Computed values

We ran DFT (PBEsol) on rocksalt yttrium antimonide(001) surface (t_film = 15.3 Å) and found that its surface energy σ is 0.64 J/m^2.

We ran DFT (PBE) on the (11-20) surface of CdNiO2 [P3m1] (4.9 Å film) (remark: doubtful: it includes the strain energy of another functional's geometry) and found that its surface energy σ is 0.66 J/m^2.

When lanthanum orthoantimonate(010) surface [Pbcn] (t_film = 12.9 Å) is calculated with PBE+D3, the surface energy σ is 1.19 J/m^2.

When Cu3Au2(001) surface [C2/m] (t_film = 16.7 Å) is calculated with EAM (force field), the surface energy σ is 1.49 J/m^2. Experimentally, Cu0.6Au0.4 (alloy) has a mean surface energy of 0.93 J/m² (1123 K).

When the (100) surface of BaMgSi [P4/nmm] (4.6 Å film) is calculated with PET-OMAD-S (machine-learned potential), the surface energy σ is 0.57 J/m^2.

When the (100) surface of Zr3Ti2N5 [C2/m] (7.1 Å film) is calculated with DFT (PBE), the surface energy σ is 1.71 J/m^2.

We ran PET-OMAD-S (machine-learned potential) on WHfO4(010) surface [Cmmm] (t_film = 13.9 Å) and found that its surface energy σ is 1.03 J/m^2.

When cesium hexafluorobromate(11-20) surface [R-3] (t_film = 4.0 Å) is calculated with DFT (PBEsol), the surface energy σ is 0.07 J/m^2.

We ran DFT (PBEsol) on Cu5PtCo(010) surface [Cm] (t_film = 3.9 Å) and found that its surface energy σ is 2.05 J/m^2.

We ran PET-OMAD-S+D3(BJ) (machine-learned potential) on Cd5SSe2Te2(11-20) surface [R3m] (t_film = 6.7 Å) and found that its surface energy σ is 0.52 J/m^2.

We ran DFT (PBE) on AlGa2In3P6(100) surface [C2] (t_film = 18.0 Å) (remark: doubtful: it includes the strain energy of another functional's geometry) and found that its surface energy σ is 0.67 J/m^2.

When PdCoFe(100) surface [I4mm] (t_film = 4.2 Å) is calculated with DFT (PBE), the surface energy σ is 1.82 J/m^2.

When NiCoGeSi(001) surface [P2_1] (t_film = 13.8 Å) is calculated with MACE-MPA-0 (machine-learned potential), the surface energy σ is 1.07 J/m^2.

We ran SCAN on tantalum phosphide(11-20) surface [P-6m2] (t_film = 9.9 Å) (remark: doubtful: it includes the strain energy of another functional's geometry) and found that its surface energy σ is 2.77 J/m^2.

When PtSeTe(11-20) surface [P3m1] (t_film = 7.9 Å) is calculated with PET-OMat-S (machine-learned potential), the surface energy σ is 0.79 J/m^2.

We ran PET-OMAD-S (machine-learned potential) on NiCoGe2(010) surface [Pmc2_1] (t_film = 5.9 Å) and found that its surface energy σ is 2.11 J/m^2.

When Hg2Mg2S3Se(11-20) surface [R3m] (t_film = 10.5 Å) is calculated with r2SCAN meta-GGA, the surface energy σ is 0.41 J/m^2.

We ran DFT (PBEsol) on the (010) surface of Ta2O5 [Cmmm] (13.0 Å film) and found that its surface energy σ is 0.74 J/m^2.

We ran DFT-LDA on GaAlAs2(11-20) surface [P3m1] (t_film = 16.0 Å) (remark: doubtful: it includes the strain energy of another functional's geometry) and found that its surface energy σ is 0.78 J/m^2.

When GaBAl2As2Sb2(010) surface [Cm] (t_film = 10.0 Å) is calculated with PET-MAD-S 1.6+D3(BJ) (machine-learned potential), the surface energy σ is 0.81 J/m^2.

When CsCl-type MnNi(110) surface (t_film = 8.1 Å) is calculated with revPBE (remark: doubtful: it includes the strain energy of another functional's geometry), the surface energy σ is 1.81 J/m^2.

We ran DFT (PBEsol) on the (110) surface of WP2 [C2/m] (5.8 Å film) and found that its surface energy σ is 1.60 J/m^2.

We ran DFT (PBE) on Al2CTe(11-20) surface [R3m] (t_film = 10.8 Å) and found that its surface energy σ is 0.32 J/m^2.

We ran r2SCAN meta-GGA on NiPtSi(100) surface [I-4m2] (t_film = 5.8 Å) (remark: doubtful: it includes the strain energy of another functional's geometry) and found that its surface energy σ is 1.60 J/m^2.

We ran MEAM (force field) on the (100) surface of PdCu5 [C2/m] (19.0 Å film) and found that its surface energy σ is 1.02 J/m^2.

We ran DFT (PBE) on the (001) surface of TlI [Fm-3m] (7.1 Å film) and found that its surface energy σ is 0.05 J/m^2.

When beta-GaInO3(001) surface (t_film = 17.7 Å) is calculated with SevenNet-l3i5 (machine-learned potential), the surface energy σ is 1.24 J/m^2.

We ran PET-MAD-S 1.6 (machine-learned potential) on Nb2TaZrN4(11-20) surface [P3m1] (t_film = 4.5 Å) and found that its surface energy σ is 2.66 J/m^2.

When TiHf2CN2(010) surface [Imm2] (t_film = 4.5 Å) is calculated with r2SCAN meta-GGA, the surface energy σ is 1.78 J/m^2.

When MoW(010) surface [Cmmm] (t_film = 13.5 Å) is calculated with DFT (PBE), the surface energy σ is 3.00 J/m^2.

When fcc aluminum(110) surface (t_film = 9.9 Å) is calculated with DFT-LDA (remark: doubtful: it includes the strain energy of another functional's geometry), the surface energy σ is 1.19 J/m^2. In experiments on Al (Fm-3m), the mean surface energy is 0.98 J/m² (solid-vapor surface).

When the (10-10) surface of MnBi [P63/mmc] (11.2 Å film) is calculated with DFT (PBE), the surface energy σ is 0.66 J/m^2.